Simulation summary

Experimentally, LiNbO3 (R3c) has a density of 4.61 g/cm³. We ran r²SCAN on lithium niobate (LiNbO3) (space group R3, no. 146) (non-spin-polarized) and found that its theoretical density is 4.38 g/cc and its cohesion energy is 6.06 eV per atom. We ran r2SCANh on TbCoO3 (space group Pnma) and found that its theoretical density is 8.67 g/cc and its signed distance to the hull of all other phases (positive above) is -30 meV/atom. We ran r²SCAN on VNi15Al4 (space group P4/m, no. 83) and found that its current spin polarization (I_maj − I_min)/(I_maj + I_min) is 15 %, its smallest principal value of the plasma frequency tensor is 2.32 eV, its largest principal value of the plasma frequency tensor is 2.76 eV, its ρ0λ is 20.1 10⁻¹⁶ Ω m², its ρλ along the best axis is 15.7 10⁻¹⁶ Ω m² and its ρλ along the worst axis is 23.4 10⁻¹⁶ Ω m². When Cu2SnTe3 (phase not stated) is measured, the formation enthalpy is -118.7 kJ/mol (298 K, EMF). We ran r2SCAN+rVV10 on Cu2SnTe3 (space group Imm2, no. 44) and found that its heat of formation is -0.15 eV per atom.